Computed values

Sn3Se4S (C2/m), no spin; r²SCAN+rVV10; formation energy -0.40 eV/atom
BaZnC₂N₄ (I4̄2d, tetragonal); DFT-r2SCAN; formation energy -0.58 eV/atom